When Al$_2$Y$_3$ (P4$_2$/mnm, no. 136) is calculated with r²SCAN, the direction-averaged coefficient of linear thermal expansion (CLTE) at room temperature is 11.3 ×10⁻⁶ K⁻¹, the mean coefficient of linear thermal expansion from 300 to 1000 K is 11.9 ×10⁻⁶ K⁻¹, the coefficient of thermal expansion at room temperature in the full quasiharmonic approximation is 11.9 ×10⁻⁶ K⁻¹, the electronic component α$_e$ of the coefficient of thermal expansion is 0.1 ×10⁻⁶ K⁻¹, the thermodynamic Gruneisen parameter (300 K) is 1.34 and the thermal pressure coefficient at room temperature is 2.1 MPa/K.